Simulation summary

Formula & Case & Theory & Remark & Activation energy of the defect diffusion coefficient, charge +1, 100–400 °C [eV] & Common logarithm of the pre-exponential diffusion constant D₀ in cm² s⁻¹, charge state +1, 100 to 400 °C \\
\hline
interstitial H in amorphous In-W-O with an In/W atomic ratio of 14/1 & 156-atom sample no. 3 & HSE06 + transition-state theory with r2SCAN prefactors & a learned potential made the glass; the activation energy is too high, to judge by measurements on In-Ga-Zn oxides & 1.26 & -2.0 \\